Calculated properties

r2SCAN predicts that Zr4MnNiP2 [#6] has a maximum local spin magnetic moment μ_spin within a sphere of 2.91 μB.
r²SCAN+rVV10 predicts that Ba4Fe2S4I5 [#87] has a maximum local spin magnetic moment μ_spin within a sphere of 3.20 μB.
r2SCAN predicts that Hf2Zr8Ti [#12] has a maximum local spin magnetic moment μ_spin within a sphere of 1.42 μB.
r2SCAN predicts that Y3OsO7 [#20] has a maximum local spin magnetic moment μ_spin within a sphere of 1.36 μB, an average spin splitting in the highest 1 eV of occupied states of 0.016 eV, an average spin splitting in the lowest 1 eV of unoccupied states of 0.009 eV and a relative energy of the lowest-lying non-altermagnetic spin structure (lowest altermagnet taken as zero) of 0.5 meV per magnetic atom.
r2SCAN gives V2MnAl [Immm] a maximum local spin magnetic moment μ_spin within a sphere of 2.76 μB.
r2SCAN gives Ti12Zn3Sn [Pmmm] a maximum local spin magnetic moment μ_spin within a sphere of 0.45 μB.
r²SCAN+rVV10 gives Li2UI6 [#163] a maximum local spin magnetic moment μ_spin within a sphere of 2.08 μB.
r2SCAN predicts that VPd5Cu2 [#55] has a maximum local spin magnetic moment μ_spin within a sphere of 1.54 μB and a relative energy of the lowest-lying non-altermagnetic spin structure (lowest altermagnet taken as zero) of -4.5 meV per magnetic atom.
r²SCAN+rVV10 predicts that Ag6TcCl12 [#148] has a maximum local spin magnetic moment μ_spin within a sphere of 1.89 μB.
r²SCAN+U gives LaCuNb2O7Cl [P4/mmm] a maximum local spin magnetic moment μ_spin within a sphere of 0.67 μB.
r²SCAN+U gives CrTa2O5N [#7] a maximum local spin magnetic moment μ_spin within a sphere of 2.44 μB and a relative energy of the lowest-lying non-altermagnetic spin structure (lowest altermagnet taken as zero) of -1.5 meV per magnetic atom.
r²SCAN+U+rVV10 gives TlCaMnBr5 [#15] a maximum local spin magnetic moment μ_spin within a sphere of 4.43 μB.
r2SCAN predicts that AgMnS2 [#8] has a maximum local spin magnetic moment μ_spin within a sphere of 3.66 μB.
r²SCAN+rVV10 predicts that LaFeB [#129] has a maximum local spin magnetic moment μ_spin within a sphere of 1.84 μB.
r2SCAN gives EuCu4Al8 [#139] a maximum local spin magnetic moment μ_spin within a sphere of 6.73 μB.
r²SCAN+rVV10 gives C8H10FeO4 [#2] a maximum local spin magnetic moment μ_spin within a sphere of 3.44 μB.
r²SCAN+rVV10 gives CeAuBr6 [#12] a maximum local spin magnetic moment μ_spin within a sphere of 0.30 μB.
r²SCAN+rVV10 predicts that RbCmSe2 [#166] has a maximum local spin magnetic moment μ_spin within a sphere of 6.77 μB.
r2SCAN gives Sc8FeCo2 [C2/m] a maximum local spin magnetic moment μ_spin within a sphere of 1.31 μB.
r2SCAN predicts that Fe2CrAl [Fm-3m] has a maximum local spin magnetic moment μ_spin within a sphere of 2.40 μB.
r²SCAN+U gives ScPuO3 [#62] a maximum local spin magnetic moment μ_spin within a sphere of 4.38 μB and a relative energy of the lowest-lying non-altermagnetic spin structure (lowest altermagnet taken as zero) of -1.3 meV per magnetic atom.
r2SCAN predicts that LiAm3TaO6 [#167] has a maximum local spin magnetic moment μ_spin within a sphere of 5.96 μB and a relative energy of the lowest-lying non-altermagnetic spin structure (lowest altermagnet taken as zero) of -12 meV per magnetic atom.
r²SCAN+rVV10 gives MnThTe3 [#63] a maximum local spin magnetic moment μ_spin within a sphere of 4.35 μB and a relative energy of the lowest-lying non-altermagnetic spin structure (lowest altermagnet taken as zero) of -2.0 meV per magnetic atom.
r²SCAN+rVV10 gives Eu4Bi3 [#220] a maximum local spin magnetic moment μ_spin within a sphere of 6.83 μB and a relative energy of the lowest-lying non-altermagnetic spin structure (lowest altermagnet taken as zero) of -2.4 meV per magnetic atom.